At the PBEsol+D3(BJ) level, MgO (+2.4% biaxial strain in the (001) plane) shows a lowest zone-center optical phonon frequency (negative if imaginary) of 338.6 cm^-1, a mean clamped-ion dielectric constant of 3.253, a directionally averaged long-wavelength refractive index of 1.804 and an extraordinary minus ordinary refractive index of -0.022. Experimentally, unstrained MgO (Fm-3m) has an electronic permittivity of 3 (from n squared). Experimentally, unstrained MgO (fcc, Fm-3m) has a refractive index of 1.736 (at 589 nm).
According to DFT (r2SCAN), ZrNbCN (P4/mmm) has a lowest zone-center optical phonon frequency (negative if imaginary) of 196.0 cm^-1.
At the PET-OMat-S (machine-learned potential) level, ZnAg6Cl8 (Fm-3m) shows a lowest zone-center optical phonon frequency (negative if imaginary) of 28.23 cm^-1.
At the DFT-PBE level, Al$_{2}$CuLi (P-3m1, no. 164) shows a lowest zone-center optical phonon frequency (negative if imaginary) of 149.7 cm^-1.
According to PET-MAD-S 1.6 (machine-learned potential), In5GaP6 (Cm) has a lowest zone-center optical phonon frequency (negative if imaginary) of 57.14 cm^-1.
According to GFN1-xTB (tight binding), CuPt-ordered In$_{2}$PAs has a lowest zone-center optical phonon frequency (negative if imaginary) of 28.85 cm^-1.
According to DFT-PBE, TaSiC$_{2}$ (P6$_{3}$mc, no. 186) has a lowest zone-center optical phonon frequency (negative if imaginary) of 56.37 cm^-1.
At the DFT-PBEsol level, Na4H3F (P4/mmm) (+2.25% shear strain between [110] and [001]) shows a lowest zone-center optical phonon frequency (negative if imaginary) of 100.7 cm^-1.